Calculations on N substituting for O in La2O3 in R-3c (1 in 18) with hybrid DFT (HSE06) (remark: doubtful) yield a largest spin moment on one atom of 0.784 μB. With hybrid DFT (HSE06), we obtain for the (11-20) facet of rhombohedral RaRhF6 in R-3m, rhombohedral (3.8 Å thick) an ionization potential of 8.41 eV. With N12, we obtain for Fe_Nb in monoclinic NbTe4 in C2/c, monoclinic (sublattice concentration 1/6) (remark: doubtful: the moment doesn't fit the electron count, so bands are partly filled on this k-mesh) a net spin moment of the cell of 2.553 μB and a largest spin moment on one atom of 2.276 μB. With HSE03+SOC, we obtain for the (11-20) facet of rhombohedral BaPdGe2 in R-3m, rhombohedral (6.4 Å thick) (remark: doubtful: it includes the strain energy of another functional's geometry) a surface energy of 0.68 J/m². With CHGNet 0.3.0 (machine-learned potential), we obtain for monoclinic Y9Sn3PTe5 in C2, monoclinic (far configuration) an interaction energy of the pair (negative for attraction) of -0.010 eV. With rMS-RPBEl, we obtain for Fe_Co in cubic Co4B6O13 in I-43m, cubic (sublattice concentration 1/8) (remark: not the ground state) a net spin moment of the cell of 25 μB and a largest spin moment on one atom of 3.637 μB. With PBEsol+DMFT, we obtain for Ni_Hf in c-Hf3N4 (sublattice concentration 1/12) a largest lasting moment of a d shell in the paramagnet of 0.981 μB and a largest instantaneous moment of a d shell of 1.401 μB. With MACE-MPA-0 (machine-learned potential), we obtain for S_Se in orthorhombic ordered PbSe0.5Te0.5 in Pmm2, orthorhombic (sublattice concentration 1/8) a substitution energy of 0.16 eV. Calculations on alpha-Bi2O3 in P2_1/c, monoclinic with SevenNet-0 (machine-learned potential) yield a formation energy of -1.26 eV per atom. Experimentally, it has a formation enthalpy of -138 kcal/mol (298 K). With HISS+SOC, we obtain for the (110) facet of tetragonal ordered Mg0.5Zn0.5Hf0.5Zr0.5 in P4mm, tetragonal (6.5 Å thick) a computed band gap of 0.00 eV. Calculations on orthorhombic LaFe2PN in Cmcm, orthorhombic with DFT (PBEsol) yield an elastic Debye temperature of 514.8 K. With hybrid DFT (HSE06), we obtain for As_Zn in perovskite ZnGeO3 in Pnma, orthorhombic (sublattice concentration 1/8) a substitution energy of 4.41 eV.